| crystal | symmetry | case | theory | result | measured |
|---|---|---|---|---|---|
| TiTa2Al2 | #127 | - | DFT (PBEsol) | frequency of the lowest Γ-point optical mode (negative values denote imaginary frequencies) 91.41 1/cm | - |
| Ga3AlP2Sb2 | P3m1 | +2% uniaxial strain along [11-20] | r2SCAN meta-GGA | frequency of the lowest Γ-point optical mode (negative values denote imaginary frequencies) 42.94 1/cm | - |
| Pd3In | #221 | ε = +2% along [001], all other strain components zero | PET-OMAD-S (machine-learned potential) | frequency of the lowest Γ-point optical mode (negative values denote imaginary frequencies) 110.4 1/cm | - |
| ZrRhPdAu | Pmmm | - | HSE06 hybrid DFT | frequency of the lowest Γ-point optical mode (negative values denote imaginary frequencies) 109.8 1/cm | - |
| In5AlN3As3 | #156 | - | PET-OMat-S (machine-learned potential) | frequency of the lowest Γ-point optical mode (negative values denote imaginary frequencies) 26.93 1/cm | - |
| rhombohedral perovskite potassium metaniobate | - | +0.8% isotropic strain within the (11-20) plane | DFT (PBEsol) | frequency of the lowest Γ-point optical mode (negative values denote imaginary frequencies) 171.7 1/cm; mean κ_lat (T = 300 K) 8.011 W m⁻¹ K⁻¹; basal-plane (⊥ c) lattice thermal conductivity at T = 300 K 8.332 W m⁻¹ K⁻¹; lattice thermal conductivity parallel to c (300 K) 7.368 W m⁻¹ K⁻¹; isotropic average of the lattice thermal conductivity tensor at 300 K in the absence of isotopic disorder 8.056 W m⁻¹ K⁻¹ | unstrained KNbO3 (orthorhombic, Amm2): thermal conductivity = 4 W/(m K) |
| hcp elemental ruthenium | - | +1.5% [0001] uniaxial strain | GFN1-xTB (tight binding) | frequency of the lowest Γ-point optical mode (negative values denote imaginary frequencies) 148.2 1/cm | - |
| NiAu4Ag | P4/mmm | +1.5% shear strain between [100] and [001] | DFT (PBEsol) | frequency of the lowest Γ-point optical mode (negative values denote imaginary frequencies) 49.83 1/cm | - |